We ran DFT (r2SCAN) on beta-SnWO4 and found that its ΔE_f is -2.00 eV per atom. Experimentally, SnWO4 (phase not stated) has a formation enthalpy of -1163 kJ/mol (298 K). We ran DFT (r2SCAN) on SrB12H12 [P31c, trigonal] and found that its frequency of the highest polar LO mode is 2610 cm^-1. We ran DFT (r2SCAN) on CuCdGaS3 [Cm, monoclinic] and found that its stiffness coefficient c11 is 125 GPa, its stiffness coefficient c12 is 43.7 GPa, its stiffness coefficient c13 is 57.3 GPa, its stiffness coefficient c22 is 117 GPa, its stiffness coefficient c23 is 56.7 GPa and its stiffness coefficient c33 is 114 GPa. We ran DFT (r2SCAN) on WMoS4 [Amm2] and found that its n (E ∥ a) is 3.725, its index of refraction for b-polarized light is 2.306 and its refractive index for polarisation parallel to the c-axis is 3.695. We ran DFT (r2SCAN) on CaAg2V4O12 [P4/nbm, tetragonal] (T = 600 K) and found that its κ_ph is 1.2 W/m-K, its lattice thermal conductivity without isotope scattering is 1.2 W/m-K, its κ_L at 100 nm grain size is 1.1 W/m-K, its lattice thermal diffusivity is 0.43 mm²/s, its isochoric volumetric heat capacity is 2.70 MJ/(m³ K) and its heat-capacity-weighted relative anharmonic linewidth (% of phonon frequency) is 7.5. We ran DFT (r2SCAN) on Hf2ZrNi4Bi4 [I-42m] (at 300 K) and found that its κ_ph is 7.2 W/m-K, its lattice thermal conductivity without isotope scattering is 7.2 W/m-K, its κ_L at 100 nm grain size is 3.8 W/m-K, its lattice thermal diffusivity is 3.8 mm²/s, its isochoric volumetric heat capacity is 1.87 MJ/(m³ K) and its heat-capacity-weighted relative anharmonic linewidth (% of phonon frequency) is 0.68. We ran HSE06+SOC on electrons in BeCdSi2As4 [I-4] and found that its S (300 K, doping 1e+18 cm⁻³) is -526 uV/K, its S (300 K, doping 1e+19 cm⁻³) is -330 uV/K, its S (300 K, doping 1e+20 cm⁻³) is -150 uV/K and its S (300 K, doping 1e+21 cm⁻³) is -50 uV/K. We ran HSE06+SOC on hole carriers in Ba2CaWO6 [Fm-3m, cubic] and found that its S (600 K, doping 1e+18 cm⁻³) is 824 uV/K, its S (600 K, doping 1e+19 cm⁻³) is 626 uV/K, its S (600 K, doping 1e+20 cm⁻³) is 428 uV/K and its S (600 K, doping 1e+21 cm⁻³) is 230 uV/K.